Simulation summary

Compound & Symmetry & System & Method & Remark & Surface energy [J/m²] \\
\hline
Zr5Pt2Au3In3Sn2 & Imm2 & (011) slab & r2SCAN & may be polar & 1.81 \\
Ca2Hg9Zn8 & R-3m & (11-20) slab & r2SCAN & perhaps lowered by a distortion & 0.46 \\